Simulation summary

compound, case, theory, remark, frequency of the highest harmonic H mode [cm^-1], Bader charge of H [e]
one H substituting for O in amorphous In-Ga-Zn oxide (In:Ga:Zn = 1:1:2), "charge +1, with H bonded to Ga at 1.65 Å, Zn at 1.87 Å, and 2.81 Å from the nearest O", r2SCAN meta-GGA, a learned potential made the glass; this method's wavenumbers just missed their lab check, 1524, -0.45
an O vacancy holding one H in amorphous InGaZnO4 (cooled at 270 K/ps), "charge -1, with H bonded to Zn at 1.69 Å, Zn at 1.72 Å, In at 2.34 Å, and 2.57 Å from the nearest O", r2SCAN meta-GGA, a learned potential made the glass; this method's wavenumbers just missed their lab check, 1504, -0.47
an O vacancy holding one H in amorphous In-Ga-Zn oxide (In:Ga:Zn = 4:1:1), "charge +1, with H bonded to In at 1.86 Å, In at 1.90 Å, and 2.69 Å from the nearest O", r2SCAN meta-GGA, a learned potential made the glass; this method's wavenumbers just missed their lab check, 1572, -0.43
one H substituting for O in amorphous In-Ga-Zn oxide (In:Ga:Zn = 1:4:1), "charge +1, with H bonded to Ga at 1.75 Å, In at 1.95 Å, and 2.61 Å from the nearest O", r2SCAN meta-GGA, a learned potential made the glass; this method's wavenumbers just missed their lab check, 1417, -0.47
an O vacancy holding one H in amorphous Ga2O3, "charge -1, with H bonded to Ga at 1.56 Å, and 2.52 Å from the nearest O", r2SCAN meta-GGA, a learned potential made the glass; this method's wavenumbers just missed their lab check, 1893, -0.41
hydrogen interstitial (H_i) in amorphous Ga-Zn oxide with Ga:Zn = 1:1, "charge -1, with H bonded to Zn at 1.72 Å, Zn at 1.76 Å, and 2.52 Å from the nearest O", r2SCAN meta-GGA, a learned potential made the glass; this method's wavenumbers just missed their lab check, 1355, -0.47
H_i in a-In-Ga-Zn-O (In:Ga:Zn = 2:1:3), "charge -1, with H bonded to Ga at 1.55 Å, Zn at 1.88 Å, and 2.42 Å from the nearest O", r2SCAN meta-GGA, a learned potential made the glass; this method's wavenumbers just missed their lab check, 2005, -0.39
H_i in a-In-Ga-Zn-O (In:Ga:Zn = 2:2:1), "charge -1, with H bonded to Ga at 1.82 Å, In at 1.86 Å, and 2.20 Å from the nearest O", r2SCAN meta-GGA, a learned potential made the glass; this method's wavenumbers just missed their lab check, 1440, -0.43